* Li3Nb3Mo4B20 (No. 10): r2SCAN modulus of rigidity (G) 210 GPa, elastic modulus (E) 489 GPa
* Nb2V3Ge (No. 166): PBEsol modulus of rigidity (G) 82 GPa, elastic modulus (E) 215 GPa
* NiAl2GeO6 (R3): r2SCAN+U modulus of rigidity (G) 136 GPa, elastic modulus (E) 343 GPa
* Sr2LaTaO6 (No. 1): r2SCAN modulus of rigidity (G) 58 GPa, elastic modulus (E) 151 GPa
* Fe7Ga4Al4 (P-43m): PBEsol modulus of rigidity (G) 88 GPa, elastic modulus (E) 226 GPa
* Mn4Ni7Zn (No. 123): r2SCAN modulus of rigidity (G) 91 GPa, elastic modulus (E) 231 GPa
* CoRu3 (No. 187): r2SCAN modulus of rigidity (G) 161 GPa, elastic modulus (E) 408 GPa
* SrTa2H6 (No. 227): r2SCAN modulus of rigidity (G) 65 GPa, elastic modulus (E) 163 GPa
* Li3Ti3SbTe4 (No. 160): r2SCAN modulus of rigidity (G) 24 GPa, elastic modulus (E) 60 GPa
* Li22Co11O20F4 (No. 5): r2SCAN+U modulus of rigidity (G) 54 GPa, elastic modulus (E) 138 GPa
* Cu2ZnAs2S3 (No. 38): r2SCAN modulus of rigidity (G) 30 GPa, elastic modulus (E) 78 GPa
* BaGe(BO3)2 (No. 167): r2SCAN+rVV10 modulus of rigidity (G) 52 GPa, elastic modulus (E) 138 GPa